Lu2NbO5(OH) [P1, No. 1] | r2SCAN meta-GGA | cell volume per atom 11 Å³ per atom
Pt2HfAl [P6_3/mmc, No. 194] | DFT (PBE) | cell volume per atom 17 Å³ per atom
FeAl3O6 [R3, No. 146] | r2SCAN meta-GGA | formation enthalpy -2.9 eV/atom
EuH2S2 [P-3m1] | r2SCAN+rVV10 | mass density 3.55 g/cc | decomposition energy ΔEd (compound minus competing phases) 95 meV atom⁻¹ | atomization energy per atom 3.67 eV/atom